First-principles data

- Ga$_5$Al$_3$N$_4$P$_4$ (space group R3m), neutral gallium-on-aluminum antisite defect (next to 3 N and 1 P), 48-atom supercell, elemental reference states: LDA (remark: doubtful: it includes the strain energy of another functional's geometry) ΔE$_f$ 1.13 eV
- Sc3Se (space group P1), neutral Sc vacancy (13-fold site), 32-atom cell, Sc-rich: HSE06 (remark: doubtful: it includes the strain energy of another functional's geometry) ΔE$_f$ 1.08 eV
- Ba$_3$PtO$_4$ (space group I4/mmm), neutral vacant platinum site, 32-atom supercell, elemental reference states: MACE-MPA-0 (machine-learned potential) ΔE$_f$ 0.04 eV
- ScHf$_3$N$_4$ (space group Pm$\bar{3}$m), neutral vacant nitrogen site (next to 4 Hf and 2 Sc), 32-atom supercell, elemental reference states: PBEsol ΔE$_f$ 3.97 eV
- Nb$_3$Mn$_8$Ir (space group P3m1), neutral vacant niobium site (next to 1 Ir, 12 Mn and 3 Nb), 36-atom supercell, elemental reference states: r2SCAN ΔE$_f$ 3.55 eV
- Sc$_5$Au$_4$In (space group P4/mmm), neutral scandium-on-gold antisite defect (site 1 of 2), 40-atom supercell, elemental reference states: r2SCAN ΔE$_f$ 1.95 eV
- Y$_8$C$_3$N (space group R$\bar{3}$m), neutral vacant yttrium site (next to 2 C and 1 N), 24-atom supercell, elemental reference states: r2SCAN+SOC ΔE$_f$ 3.26 eV
- Zr$_3$TaSe$_7$Te (space group Cm), neutral interstitial tellurium, 36-atom supercell, elemental reference states: BEEF-vdW (remark: doubtful: it includes the strain energy of another functional's geometry) ΔE$_f$ 3.05 eV
- LaAg$_2$Zn (space group R$\bar{3}$m), neutral silver-on-zinc antisite defect, 32-atom supercell, elemental reference states: PET-OMAD-S (machine-learned potential) ΔE$_f$ 0.20 eV
- Ca2Ni3GaGe4 (space group P-4m2), neutral Ni-on-Ge antisite (site 2 of 3), 30-atom cell, from the pure elements: r2SCAN ΔE$_f$ 0.83 eV
- ScZnVO$_4$ (space group Imma), neutral vacant vanadium site, 28-atom supercell, elemental reference states: r2SCAN ΔE$_f$ 4.47 eV
- CaYPd$_8$B$_2$ (space group P$\bar{3}$1m), neutral vacant palladium site (12-fold site), 36-atom supercell, elemental reference states: TM (remark: doubtful: it includes the strain energy of another functional's geometry) ΔE$_f$ 1.95 eV
- Ti$_3$IrRhIn$_3$ (space group P$\bar{6}$), neutral vacant titanium site, 24-atom supercell, elemental reference states: r2SCAN ΔE$_f$ 2.57 eV
- Zr$_2$PtPdAl$_2$ (space group P$\bar{6}$m2), neutral aluminum-on-zirconium antisite defect, 36-atom supercell, elemental reference states: PET-OMAD-S (machine-learned potential) ΔE$_f$ 0.74 eV
- HfNbTi2O8 (space group Immm), neutral Hf-on-Ti antisite, 36-atom cell, from the pure elements: r2SCAN (remark: doubtful) ΔE$_f$ -1.14 eV
- Hf$_2$ZrCo$_9$ (space group C2/m), neutral vacant cobalt site (site 3 of 3), 36-atom supercell, elemental reference states: r2SCAN (remark: doubtful) ΔE$_f$ 1.79 eV
- WP2 (space group C2/m), neutral P interstitial, 36-atom cell, W-rich: PET-OMat-S (machine-learned potential) ΔE$_f$ 4.65 eV
- Sc$_2$IrCu (space group Fm$\bar{3}$m), neutral scandium-on-iridium antisite defect, 32-atom supercell, elemental reference states: PET-OMat-S (machine-learned potential) ΔE$_f$ 3.38 eV
- MgHfNi$_2$Bi$_2$ (space group Fdd2), neutral vacant hafnium site, 24-atom supercell, elemental reference states: TM (remark: doubtful: it includes the strain energy of another functional's geometry) ΔE$_f$ 2.48 eV
- NaCaIrH$_6$ (space group F$\bar{4}$3m), neutral interstitial hydrogen, 72-atom supercell, elemental reference states: r2SCAN ΔE$_f$ 2.37 eV
- Cs$_2$Sb (space group Pnma), neutral vacant cesium site (11-fold site), cesium-rich, 48 atoms/cell: PET-OMat-S+D3(BJ) (machine-learned potential) ΔE$_f$ 0.74 eV
- Ru$_3$Co (space group P$\bar{6}$m2), neutral carbon at an interstitial site, cobalt-rich, 36 atoms/cell: PBEsol ΔE$_f$ 0.52 eV
- HfTi$_3$Zn$_8$ (space group P3m1), neutral vacant titanium site (next to 4 Ti and 12 Zn), 36-atom supercell, elemental reference states: r2SCAN (remark: doubtful) ΔE$_f$ 2.47 eV
- ZrTi$_2$N$_3$ (space group P$\bar{3}$m1), neutral hydrogen at an interstitial site, 48-atom supercell, elemental reference states: HSE06 (remark: doubtful: it includes the strain energy of another functional's geometry) ΔE$_f$ 1.79 eV